Computed values

We ran rev-vdW-DF2//r2SCAN+rVV10 on the ligand transfer O* + COF2 → O-COF* + F*, which hands F to a top Zn atom (originally bonded to 3 O) on bare (101̄0) face of hexagonal wurtzite ZnO (in-plane supercell area: 1.34 nm2) (remark: not checked against measurements) and found that its activation barrier (from the adsorbed state) is 0.15 eV, its transition-state energy (relative to the separated reactants) is -1.03 eV and its reverse barrier is 1.07 eV.

When the reaction O-H* + Mo(NtBu)2(NMe2)2 → O-Mo(NtBu)2(NMe2)* + HNMe2 (Mo(NtBu)2(NMe2)2 = bis(tert-butylimido)bis(dimethylamido)molybdenum) at a full inhibitor layer of (dimethylamino)trimethylsilane (bound by SiMe3(NMe2) + H* → SiC3H9* + C2H7N; 2.7 per nm²) on amorphous Al₂O₃ film surface with an areal OH density of 7.2/nm² (1.11 nm² periodic slab model) is calculated with optB88-vdW//r2SCAN+rVV10 (remark: not checked against measurements; crowded by its periodic images; one patch of a glass that a learned potential made; the slab has a lower form), the activation barrier (from the adsorbed state) is 2.92 eV.

We ran r2SCAN+rVV10 on the etch step *AgCl + *Cl → AgCl2(g) (the Ag is an adatom, and takes Cl from the terrace) on Ag(111) with 0.9×10¹⁴ Cl/cm² on its terrace (in-plane supercell area: 1.15 nm2) (remark: not checked against measurements; the saddle may be that of another motion) and found that its activation barrier is 0.06 eV and its reverse barrier (from the adsorbed products) is 0.06 eV.

We ran r2SCAN+rVV10 on the reaction SiHCl3(g) → SiHCl2* + Cl* (dissociative adsorption) at the two atoms of one dimer (bare Si and bare Si) on H-precovered Si₀.₂₅Ge₀.₇₅(001)-(2×1), reaction site excepted (2.51 nm² simulation cell) (remark: this method missed its lab check on barriers; one random arrangement of the alloy) and found that its activation barrier (from the adsorbed state) is 0.23 eV, its transition-state energy (relative to the separated reactants) is -0.16 eV, its reverse barrier is 2.22 eV and its overall barrier (largest rise from any state to a later one) is 0.23 eV.

We ran ωB97M-V//r2SCAN+rVV10 on the reaction O-H* + HfCl4 → O-HfCl3* + HCl (first ligand exchange) on OH-covered a-SiO₂ with 4.1 OH nm⁻² (1.45 nm² simulation cell) (remark: r2SCAN+rVV10 missed its lab check on barriers; one patch of a glass that a learned potential made; the reference surface relaxed to a lower form) and found that its activation barrier (from the adsorbed state) is 0.71 eV, its transition-state energy (relative to the separated reactants) is -0.61 eV, its reverse barrier (from the adsorbed products) is 0.42 eV and its overall barrier (largest rise from any state to a later one, desorption included) is 0.71 eV.

We ran r2SCAN+rVV10 on the reaction MoCl5 → MoCl5* (between the inhibitors) at a full inhibitor layer of butanal (bound by butanal → C4H7O* + ½ H2; 5.9 per nm²), less one molecule per cell, on clean (110) facet of Mo (1.54 nm² periodic slab model) (remark: not checked against measurements; the adsorbed precursor is ionized, so this holds only at about one per cell; the inhibitors move aside, over an unknown barrier; the top may be a constrained point on the way into the layer) and found that its activation barrier (from the adsorbed state) is 0.45 eV.

When the reaction N-H* + Hf(NEtMe)4 → N-Hf(NEtMe)3* + HNEtMe (Hf(NEtMe)4 = tetrakis(ethylmethylamido)hafnium) at a full inhibitor layer of acetic acid (bound by AcOH + NH2* → C2H3O2* + NH3; 4.3 per nm²) on amorphous Si₃N₄ surface with 4.3 NH₂ nm⁻² and 4.3 NH nm⁻² (1.16 nm² periodic slab model) is calculated with ωB97M-V//r2SCAN+rVV10 (remark: not checked against measurements; crowded by its periodic images; its edge-sharing tetrahedra may be unusually reactive; one patch of a glass that a learned potential made; the slab has a lower form), the activation barrier (from the adsorbed state) is 1.79 eV.

We ran rev-vdW-DF2//r2SCAN+rVV10 on the etch step (*Si)SiHCl2 + HF(g) + H2O(g) → *SiH + H2O(g) + SiHCl2F(g) (HF breaking the last Si-Si back bond, with H2O as the proton's relay) on H-covered Si(111) with one adatom bound to each topmost Si (lateral cell size: 1.15 nm²) (remark: r2SCAN+rVV10 missed its lab check on barriers; a lower path may exist) and found that its activation barrier (from the adsorbed state) is 1.91 eV, its transition-state energy (relative to the separated reactants) is 1.14 eV and its reverse barrier (from the adsorbed products) is 2.52 eV.

When the reaction RuCp2 → Ru(C5H5)* + C5H5* (dissociative adsorption) on Ir(111), with a quarter layer of O in fcc hollows (2×2) (1.02 nm² simulation cell) is calculated with rev-vdW-DF2//r2SCAN+rVV10 (remark: r2SCAN+rVV10 missed its lab check on barriers; a lower path may exist; the saddle covers only part of the step), the activation barrier (from the adsorbed state) is 0.23 eV, the transition-state energy (relative to the separated reactants) is -0.08 eV, the reverse barrier (from an intermediate) is 0.50 eV and the overall barrier (largest rise from any state to a later one) is 0.23 eV.

We ran HSE06-D3(BJ)//r2SCAN+rVV10 on the reaction NH2* → NH* + H* (decomposition of an adsorbed fragment; the group's H moves to a surface C atom that is two bonds from its site) at two neighbouring top atoms (C-NH2 and bare C) on otherwise H-passivated 4H-SiC(0001̄) (0.98 nm² simulation cell) (remark: r2SCAN+rVV10 missed its lab check on barriers) and found that its activation barrier is 1.28 eV and its reverse barrier is 1.63 eV.

We ran r2SCAN+rVV10 on the ligand transfer F* + AlCl2(CH3) → Cl* + AlFCl(CH3), which hands Cl to a top Ga atom (originally bonded to 3 F and 2 O) on fluorine-passivated β-Ga₂O₃(010) with 11.6 fluorine atoms per nm² (in-plane supercell area: 1.37 nm2) (remark: this method missed its lab check on barriers; a higher saddle may lie on the way; a lower path may exist; the surface is metastable, as it has a lower form) and found that its activation barrier (from the adsorbed state) is 0.71 eV, its transition-state energy (relative to the separated reactants) is -1.91 eV, its reverse barrier (from the adsorbed products) is 0.77 eV and its overall barrier (largest rise from any state to a later one, desorption included) is 2.05 eV.

We ran optB88-vdW//r2SCAN+rVV10 on the reaction SiMe3(NEt2) → SiMe3* + NEt2* (SiMe3(NEt2) = (diethylamino)trimethylsilane) on clean (110) facet of W (1.13 nm² periodic slab model) (remark: r2SCAN+rVV10 missed its lab check on barriers) and found that its activation barrier (from the adsorbed state) is 0.96 eV and its transition-state energy (relative to the separated reactants) is 0.01 eV.

When the etch step *CoCl + *Cl → CoCl2(g) (the Co is an adatom, and takes Cl from the terrace) on Co(0001) with 7.1×10¹⁴ Cl/cm² on its terrace (in-plane supercell area: 0.84 nm2) is calculated with r2SCAN+rVV10 (remark: not checked against measurements), the activation barrier is 0.05 eV.

We ran ωB97M-V//r2SCAN+rVV10 on the ligand transfer F* + AlCl(CH3)2 → Cl* + AlF(CH3)2, which hands Cl to a top Hf atom (originally bonded to 5 F and 3 O) on fluorinated (1̄11) surface of monoclinic HfO₂ with 18.3 F atoms per nm² (in-plane supercell area: 1.31 nm2) (remark: r2SCAN+rVV10 missed its lab check on barriers; a lower path may exist; the starting site has a lower form; the surface is metastable, as it has a lower form) and found that its activation barrier (from the adsorbed state) is 0.71 eV, its transition-state energy (relative to the separated reactants) is -0.79 eV and its reverse barrier (from the adsorbed products) is 0.30 eV.

We ran r2SCAN+rVV10 on the reaction GaMe3 → GaMe2* + Me* (dissociative adsorption) on bare Rh(111) (0.99 nm² cell) (remark: this method missed its lab check on barriers; no saddle was found; r2SCAN+rVV10's magnetism here may be an artefact) and found that its activation barrier (from the start of the path) is 0.00 eV.

We ran RPBE//r2SCAN+rVV10 on the reaction PhNMe2 → C8H10N* + H* (by C-H scission, with the H going to the surface's N; PhNMe2 = N,N-dimethylaniline) on bare (100) face of TiN (1.16 nm² periodic slab model) (remark: r2SCAN+rVV10 missed its lab check on barriers) and found that its activation barrier (from the adsorbed state) is 1.56 eV and its transition-state energy (relative to the separated reactants) is 2.13 eV.

When the reaction C2H5* + H* → C2H6(g) (recombinative desorption) at an adatom and the nearest rest atom (N-C2H5 and Ga-H) on 2×2-reconstructed GaN(0001) with N adatoms and H termination outside the reaction site (1.05 nm² simulation cell) is calculated with rev-vdW-DF2//r2SCAN+rVV10 (remark: r2SCAN+rVV10 missed its lab check on barriers; the reference surface relaxed to a lower form), the activation barrier is 3.74 eV and the reverse barrier (from the adsorbed products) is 2.02 eV.

We ran r2SCAN+rVV10 on the reaction AsH3(g) + CH3* → AsH2* + CH4(g) (exchange with a surface group; the molecule's H atom bonds to the surface group's C atom, and the rest of the molecule stays on the surface) at a surface Ga atom on otherwise clean GaAs(111)A-2×2 (with an H-terminated As neighbour, 1.66 nm² supercell) (remark: not checked against measurements) and found that its activation barrier (from the adsorbed state) is 0.99 eV, its transition-state energy (relative to the separated reactants) is 0.49 eV and its reverse barrier (from the adsorbed products) is 1.59 eV.

When the reaction CH3* + H* → CH4(g) (recombinative desorption) at two bonded surface atoms (Ga-CH3 and P-H) on otherwise bare In₀.₅Ga₀.₅P(110) (1.36 nm² simulation cell) is calculated with r2SCAN+rVV10 (remark: this method missed its lab check on barriers; a higher saddle may lie on the way; one random arrangement of the alloy), the activation barrier is 1.75 eV and the reverse barrier (from the adsorbed products) is 1.84 eV.

We ran rev-vdW-DF2//r2SCAN+rVV10 on the reaction NH3(g) → NH2* + H* (dissociative adsorption; NH2 goes to the Ga atom and H to the N atom) at two bonded surface atoms (bare Ga and bare N) on clean GaN(10-10), with one In atom in the nearest like top site that isn't bonded to the site (1.32 nm² cell) (remark: r2SCAN+rVV10 missed its lab check on barriers; the adsorbed state is at another site) and found that its activation barrier (from the adsorbed state) is 0.91 eV.

When the reaction AsH2C(CH3)3(g) → AsHC(CH3)3* + H* (dissociative adsorption; AsHC(CH3)3 goes to the Si atom and H to the Ge atom) at neighbouring atoms of two dimers in one row (bare Si and bare Ge) on clean Si(001)-2×1 (2.36 nm² cell) is calculated with HSE06-D3(BJ)//r2SCAN+rVV10 (remark: r2SCAN+rVV10 missed its lab check on barriers; a state with two lone dangling bonds may have a lower, spin-polarized form), the activation barrier (from the adsorbed state) is 0.57 eV, the transition-state energy (relative to the separated reactants) is -1.14 eV and the reverse barrier is 0.98 eV.

When the reaction RuO4 → RuO4 (which only trades O with the surface, and is left with no bond to it) on a-WO₃ with 4.1 OH/nm² (W native oxide model) (1.46 nm² periodic slab model) is calculated with ωB97M-V//r2SCAN+rVV10 (remark: r2SCAN+rVV10 missed its lab check on barriers; its electronic state is in doubt; one patch of a glass that a learned potential made; the saddle covers only part of the step; the saddle may be that of another motion), the activation barrier (from the adsorbed state) is 1.46 eV and the transition-state energy (relative to the separated reactants) is 0.81 eV.

When the reaction O-H* + Ti(NMe2)4 → O-Ti(NMe2)3* + HNMe2 (first ligand exchange) on OH-covered a-InGaZnO₄ with 6.9 OH nm⁻² (1.16 nm² simulation cell) is calculated with r2SCAN+rVV10 (remark: this method missed its lab check on barriers; a barrierless path may exist; one patch of a glass that a learned potential made; other bonds change too), the activation barrier (from the start of the path) is 0.00 eV, the transition-state energy (relative to the separated reactants) is -2.10 eV, the reverse barrier (from the adsorbed products) is 0.81 eV and the overall barrier (largest rise from any state to a later one, desorption included) is 0.61 eV.

We ran r2SCAN+rVV10 on the reaction C2F3O2* → C2F3O* + O* at a full inhibitor layer of CF3COOH (bound by CF3COOH → C2O2F3* + ½ H2; 6.1 per nm²) on clean (111) facet of Cu (1.48 nm² periodic slab model) (remark: this method missed its lab check on layers' densities and losses; other bonds change too) and found that its activation barrier is 2.30 eV.

We ran RPBE//r2SCAN+rVV10 on the etch step *NbO + *Cl → NbOCl(g) (the Nb is an adatom, and takes Cl from the terrace) on Nb(110) with 4.9 Cl per nm² on its terrace (1.23 nm² cell) (remark: not checked against measurements; its electronic state is in doubt; the saddle may be that of another motion) and found that its activation barrier is 0.32 eV and its reverse barrier (from the adsorbed products) is 0.40 eV.